Ru(20-23) GB with one S_Ru at the expanded site and another at the compressed site; PET-MAD (a learned potential); ΔE_seg per defect -1.17 eV; interfacial energy of the grain boundary 0.277 J/m^2; GB excess volume 1.04 Å
a Σ7(123) grain boundary in Cu with Si in hole 1, in a 2-fold cell; PET-MAD (a learned potential); ΔE_seg per defect -0.115 eV; interfacial energy of the grain boundary 0.889 J/m^2; GB excess volume 0.545 Å
a Σ5(210) grain boundary in Co with B in hole 1 and B in hole 2; PET-OMATPES (a learned potential); ΔE_seg per defect -1.68 eV; interfacial energy of the grain boundary -2.40 J/m^2; GB excess volume 0.715 Å
(10-12) grain boundary in Ru with interstitial C at site 3 and substitutional C at the tight site; PET-MAD (a learned potential); ΔE_seg per defect -0.68 eV; interfacial energy of the grain boundary -0.529 J/m^2; GB excess volume 0.623 Å
Ru (10-11) grain boundary with C at interstitial site 1 and substitutional S at the loose site in a 2-fold supercell; r2SCAN meta-GGA; ΔE_seg per defect -0.647 eV; GB excess volume 0.845 Å; specific resistance 0.7679 fΩ m²
Ru (20-23) grain boundary (structure 2) with a vacancy at the loose site; PET-MAD (a learned potential); ΔE_seg per defect 0.197 eV; interfacial energy of the grain boundary 2.97 J/m^2; GB excess volume 0.619 Å
O-doped Ru (10-12) GB (substitutional, tight site); PET-MAD (a learned potential); ΔE_seg per defect -1.67 eV; GB excess volume 0.537 Å
Ir Σ7(123) GB with interstitial Si at site 1; r2SCAN meta-GGA; ΔE_seg per defect -1.30 eV; GB excess volume 0.667 Å
Σ17(410) copper grain boundary with the atom at its large-volume site removed; PET-MAD (a learned potential); ΔE_seg per defect 0.0959 eV; interfacial energy of the grain boundary 1.74 J/m^2; GB excess volume 0.757 Å
Ru Σ7(0001) twist GB with O_i at site 1 and S_Ru at the loose site; r2SCAN meta-GGA; ΔE_seg per defect -1.67 eV; interfacial energy of the grain boundary -0.0224 J/m^2; GB excess volume 0.476 Å; specific resistance 0.7035 fΩ m²
a Σ5(310) grain boundary in Mo with C in hole 1 and C for its tight atom; r2SCAN meta-GGA; ΔE_seg per defect -1.65 eV; interfacial energy of the grain boundary -1.53 J/m^2; GB excess volume 0.995 Å
a Σ5(310) grain boundary in W with Cl for its roomy atom; PET-MAD (a learned potential); ΔE_seg per defect -3.48 eV; interfacial energy of the grain boundary -1.36 J/m^2; GB excess volume 1.10 Å
a Σ11(113) grain boundary in Cu with B for its roomy atom; PET-MAD (a learned potential); ΔE_seg per defect -0.838 eV; interfacial energy of the grain boundary -0.924 J/m^2; GB excess volume 0.455 Å
Σ3(112) GB in W with interstitial C at site 1 in a 2× supercell; LDA (VASP, on a learned potential's structure); ΔE_seg per defect -1.73 eV
second variant of the Σ7(123) boundary in cobalt with phosphorus occupying interstice 1 and boron occupying interstices 2 and 3; r2SCAN meta-GGA; ΔE_seg per defect -1.44 eV; interfacial energy of the grain boundary -1.45 J/m^2; GB excess volume 0.822 Å
S-doped W Σ3(112) GB (substitution at the compact site); PET-MAD (a learned potential); ΔE_seg per defect -1.75 eV; interfacial energy of the grain boundary -1.55 J/m^2; GB excess volume 1.10 Å
2-fold supercell of a Σ5(310) boundary in tungsten with P occupying interstice 1 and Si replacing the loosely packed host atom; PET-MAD (a learned potential); ΔE_seg per defect -1.86 eV; GB excess volume 0.990 Å
Ir Σ5(210) GB with two H interstitials (sites 1 and 2) in a 2× supercell; r2SCAN (VASP, on a learned potential's structure, coarse mesh); ΔE_seg per defect -0.793 eV
a Σ17(410) grain boundary in Mo, second form, with O for its tight atom; PET-MAD (a learned potential); ΔE_seg per defect -3.61 eV; interfacial energy of the grain boundary 0.662 J/m^2; GB excess volume 0.313 Å
Σ3 (110) twist grain boundary in Mo with substitutional F at the tight site; PET-MAD (a learned potential); ΔE_seg per defect -1.80 eV; GB excess volume 0.675 Å
Mo Σ9(221) GB + O_i (site 1) + C_i (site 3) + C_Mo (tight site); PET-MAD (a learned potential); ΔE_seg per defect -1.55 eV; GB excess volume 0.561 Å
Ir Σ3(111) GB with interstitial H (site 1) and substitutional C (small-volume site); r2SCAN (our DFT code, relaxing); ΔE_seg per defect -0.755 eV; interfacial energy of the grain boundary -3.58 J/m^2; GB excess volume 1.40 Å
Σ3 twist (110) grain boundary in Mo with S for its roomy atom and its tight atom taken out; PET-MAD (a learned potential); ΔE_seg per defect -1.03 eV; interfacial energy of the grain boundary 1.10 J/m^2; GB excess volume 0.967 Å
Σ5(210) rhodium grain boundary with co-segregated interstitial silicon (site 1) and interstitial phosphorus (site 2); r2SCAN (our DFT code, on a learned potential's structure, coarse mesh); ΔE_seg per defect -0.72 eV; interfacial energy of the grain boundary 0.0351 J/m^2
a Σ9(221) grain boundary in Cu with O in hole 1, in a 2-fold cell; PET-MAD (a learned potential); ΔE_seg per defect -0.929 eV; GB excess volume 0.387 Å
Cu Σ19(116) GB with C_i at site 1 and C_Cu at the loose site; PET-MAD (a learned potential); ΔE_seg per defect -1.16 eV; interfacial energy of the grain boundary -0.162 J/m^2; GB excess volume 0.597 Å
a Σ11(113) grain boundary in Cu with S for its roomy atom, in a 2-fold cell; PET-MAD (a learned potential); ΔE_seg per defect -0.118 eV; interfacial energy of the grain boundary 0.258 J/m^2; GB excess volume 0.835 Å
Σ19(116) grain boundary in Cu with C in hole 1 and S in hole 2 and C for its roomy atom and S for its tight atom; PET-MAD (a learned potential, grain ang: 18, relaxed ang: 14); ΔE_seg per defect -0.576 eV; interfacial energy of the grain boundary -0.155 J/m^2; GB excess volume 1.49 Å
(20-21) ruthenium grain boundary with oxygen and hydrogen in interstices 1 and 3, respectively, and fluorine replacing the host atom at the spacious site; PET-MAD (a learned potential); ΔE_seg per defect -1.16 eV; GB excess volume 1.01 Å
W Σ3(112) with Si_W at the tight GB site (2× cell); r2SCAN meta-GGA; ΔE_seg per defect -0.387 eV; interfacial energy of the grain boundary 0.587 J/m^2; GB excess volume 0.625 Å; specific resistance 1.487 fΩ m²
a Σ9(221) grain boundary in Co with C in hole 1; PET-OMATPES (a learned potential); ΔE_seg per defect -0.545 eV; interfacial energy of the grain boundary 0.864 J/m^2; GB excess volume 0.281 Å
Σ19(331) grain boundary in Co, second form, with S in hole 1 and B in hole 3; PET-OMATPES (a learned potential); ΔE_seg per defect -1.90 eV; interfacial energy of the grain boundary -0.624 J/m^2; GB excess volume 0.681 Å